Computed values

Formula & Space group & System & Theory & Remark & Result & experiment \\
\hline
tetragonal La$_5$Ag$_3$(110) surface & P4/mmm, no. 123 & 10.6 Å thin film & HSE06 & - & DOS near E$_F$ (about ±0.2 eV) 0.895 states/eV per atom & - \\
NiAs-type PtSn & - & - & PBEsol & - & lattice parameter along the a axis 4.122 Å; cell length c 5.443 Å & a = 4.111, c = 5.446 Å (niggliite) \\
monoclinic Na$_2$HgF$_4$(010) surface & C2/m, no. 12 & 5.1 Å thin film & r2SCAN & - & computed E$_g$ 2.01 eV & - \\
Pb5SnS5Se & P3m1 & Bi substituting for Sn, 1 in 4 & r²SCAN+rVV10 & doubtful: it includes the strain energy of another functional's geometry & substitutional energy 0.44 eV & - \\
SmAu2Si2 & I4/mmm, no. 139 & (100) slab, t_film = 4.3 Å & PBEsol & - & average nearest-neighbor distance 2.596 Å; z$_{max}$ − z$_{min}$ of the slab's atomic positions 2.115 Å; shortest interatomic distance 2.437 Å & - \\
orthorhombic BaPbSn$_2$O$_6$ & Pmm2, no. 25 & K$_{\mathrm{Ba}}$, substitution level 1/4 & r²SCAN+rVV10 & - & substitutional energy 4.90 eV & - \\
orthorhombic TiMoNi$_2$Al$_4$ & Pmm2, no. 25 & Mn$_{\mathrm{Mo}}$, substitution level 1/4 & r²SCAN+rVV10 & - & DOS near E$_F$ (about ±0.4 eV) 0.590 states/eV per atom; degree of spin polarisation around E$_F$ 7.92 %; total spin magnetic moment of the cell 5.271 μB; highest spin moment of any atom 3.349 μB & - \\
monoclinic La$_2$CuPd$_5$Al & Cm, no. 8 & - & r2SCAN & - & crystal density 8.833 g/cm3; average nearest-neighbor distance 2.610 Å; lattice parameter along the a axis 9.828 Å; lattice constant b 5.795 Å; cell length c 5.946 Å; lattice parameter β (conventional cell) 90.89 deg & - \\